DFT results

[r2SCAN] TiV4Mo [Cmmm]: mean density of states in a window of roughly ±0.4 eV centred on EF = 1.274 states/eV per atom, excess enthalpy over a mechanical mixture of Cmmm V5Mo and Cmmm Ti5Mo = 19.58 meV/atom
[LDA] InAl5As6 [C2]: calculated widest band gap in the vicinity of the Fermi level = 1.393 eV, calculated E_LUMO − E_HOMO = 1.393 eV